Calculated properties

CCSD(T)//ωB97X-D3(BJ) run on gas-phase dissociative electron attachment e⁻ + GaMeI2 → GaMeI⁻ + I (remark: not checked against measurements) finished: thermochemical threshold energy at 0 K = 0.93 eV
r2SCAN + T-matrix and Boltzmann transport run on 3C-silicon carbide, Sc_C, charge state +1, Sc relaxed off-center, resembling an interstitial–vacancy pair, free-carrier scattering neglected (remark: this method missed its lab check on dopants that give free carriers; the defect's scattering is probably a little low; may not be converged in the phonon mesh) finished: lattice thermal conductivity at 300 K (1e17 defects/cm³) = 503 W/(m K), lattice thermal conductivity at 300 K (1e18 defects/cm³) = 483 W/(m K), lattice thermal conductivity at 300 K (1e19 defects/cm³) = 375 W/(m K), lattice thermal conductivity at 300 K (1e20 defects/cm³) = 197 W/(m K)
PBE0-D3(BJ)//ωB97X-D3(BJ) run on gaseous SiHMe, name: hydrido(methyl)silicon (remark: this method's mean absolute error is over its lab check's limit) finished: adiabatic electron affinity = 0.84 eV
PBEsol ΔSCF on r2SCAN+rVV10 geometries run on Ru(0001), with a quarter layer of O in hcp hollows (2×2), C atom (bonded to 2 C and S) of intact adsorbed PhSH, coverage 0.99 per nm² (remark: its lab check passed, but had no case like this; at best metastable, as a reacted form is lower) finished: core-level C 1s binding energy (from the Fermi level, calibrated to one measured line) = 284.78 eV
PBEsol run on antipolar orthorhombic (Pbca) ZrO2 doped with 3.12 cat.% Sr, charge-compensated by oxygen vacancies on 1.56% of the O sites, coherent with the (111) plane of the polar phase at -2% biaxial strain, in its own most stable orientation, one SQS supercell (Zr31SrO63) (remark: not checked against measurements) finished: energy relative to the polar Pca21 film = -18.7 meV per formula unit
HSE06 run on InAl7N8 (Cm), interstitial W, an ordered alloy (remark: a lower state may be missing; spin-orbit coupling matters here, and is left out; less sure for a partly filled d or f shell; a charge may not be stable; an unsure finite-size correction; the host's gap may be too narrow; this method missed its lab check) finished: transition level above valence band (+6/+5) = 0.00 eV, transition level below conduction band (+6/+5) = 4.55 eV
ωB97X-D3(BJ) run on gaseous C6F14⁺, doublet, cation of: perfluorohexane finished: least positive Hirshfeld charge on one F atom = -0.04 e, most positive Hirshfeld charge on one F atom = 0.02 e, least positive Hirshfeld charge on one C atom = 0.16 e, most positive Hirshfeld charge on one C atom = 0.25 e, lowest Hirshfeld spin population on one F atom = 0.01, highest Hirshfeld spin population on one F atom = 0.07
r2SCAN-D4//ωB97X-D3(BJ) run on gas-phase dissociative ionization e⁻ + SiF3(NHMe) → SiF3 + NHMe⁺ (rearranged) + 2 e⁻ (remark: not checked against measurements) finished: thermochemical threshold energy at 0 K = 10.66 eV
ωB97X-D3(BJ) run on gaseous triaz, name: the neutral radical of the 1,3-diisopropyltriazenido ligand finished: Hirshfeld spin population on each CH group = 0.03, lowest Hirshfeld spin population on one N atom = 0.23, highest Hirshfeld spin population on one N atom = 0.34
HSE06 run on Al3YN4 (Cm), Ti_Y, ordered alloy (remark: this method missed its lab check on levels) finished: zero phonon line (hole capture at charge 0) = 3.35 eV, relaxation energy (hole capture at charge 0) = 0.83 eV, mean phonon energy (hole capture at charge 0) = 87 meV, lower bound on the Huang Rhys factor (hole capture at charge 0) = 9.6, classical barrier to nonradiative capture (hole capture at charge 0) = 1.90 eV, emission peak if radiative (hole capture at charge 0) = 2.52 eV
HSE06 on r2SCAN geometries run on InGaZnO4:Ce (R3m, 11.1% substitution on the Ga site, [Ce] = 1.4×10²¹ cm⁻³), gallium and zinc occupying different crystal layers, neutral dopant superlattice, r2SCAN cell parameters of the undoped host, SOC excluded (remark: not checked against measurements) finished: band velocity relative to the undoped band's (corrected for the array's band folding, conduction band, at the level that one electron per dopant would reach) = 0.99, spectral weight kept by the unfolded band (conduction band, at the level that one electron per dopant would reach) = 89 %, share of the band on Ce (conduction band, at the level that one electron per dopant would reach) = 3.5 %, share of the band on the replaced atom before doping (conduction band, at the level that one electron per dopant would reach) = 1.8 %
optB88-vdW//rev-vdW-DF2 run on SiH4 adsorbed on Si-terminated C54-TiSi2(111) (remark: the same calculation in rev-vdW-DF2 missed its lab check on binding energies; a pose with a barely broken bond is lower; some starts fell apart, so it may be short-lived) finished: harmonic free energy of adsorption at 10 Pa (200 °C) = 0.66 eV, harmonic free energy of adsorption at 10 Pa (300 °C) = 0.84 eV, harmonic free energy of adsorption at 10 Pa (400 °C) = 1.01 eV